formula & space group & theory & remark & magnetization M [μB per atom] \\
\hline
Bi1 Na1 O2 & Cc & r²SCAN+rVV10 & - & 0.0 \\
In1 Mn1 Na1 S3 & R3m & r2SCAN & - & 0.0 \\
B4 Eu1 Os4 & P4$_2$/nmc & r2SCAN & - & 0.0 \\
ordered Cs$_{0.5}$Na$_{0.5}$AgTe & P$\bar{6}$m2 & r²SCAN+rVV10 & - & 0.0 \\
B2 Ca4 Pb3 Rh9 & P$\bar{6}$m2 & r2SCAN & - & 0.0 \\
cotunnite HfO2 & Pnma & r2SCAN & - & 0.0 \\
As2 Cu1 K1 Si1 & I$\bar{4}$m2 & r²SCAN+rVV10 & - & 0.0 \\
K1 Nd1 Te2 & R$\bar{3}$m & PBE & 4f moments left out & 0.0 \\
F2 O7 Te2 V2 & P$\bar{1}$ & r²SCAN+rVV10 & - & 0.0 \\
Ba2 Be1 Li2 O14 Si5 & C2 & r2SCAN & - & 0.0 \\
Ca1 Mg3 Te4 & Pmn2$_1$ & HSEsol & - & 0.0 \\
Na2GeSe3 & P21/c & r²SCAN+rVV10 & - & 0.0 \\
tetragonal thallous perrhenate & - & r2SCAN & - & 0.0 \\
La2IrSi3 & P6/mmm & r2SCAN & - & 0.0 \\
LuRh$_2$ Laves phase & - & r2SCAN & - & 0.0 \\
Co4BP & P-6 & r2SCAN & - & 0.7 \\
O7 Sr3 Ti1 V1 & I4mm & r²SCAN+U & - & 0.0 \\
Al1 Mn1 Th1 & Amm2 & r2SCAN & - & 0.0 \\
As2 Ca1 Ir4 Zn2 & I4/mmm & r2SCAN & - & 0.0 \\
LuScNi2Sn & Pmmn & r2SCAN & - & 0.0 \\
YCuMn2O6 & Pmn21 & r2SCAN & - & 0.6 \\
Cd1 Te4 Tl2 & I$\bar{4}$ & r²SCAN+rVV10 & - & 0.0 \\
Be5 Mn9 Si13 & I4mm & r2SCAN & the magnetic order is undecided & 0.0 \\
Li8 N8 U3 & I$\bar{4}$m2 & r2SCAN & - & 0.1 \\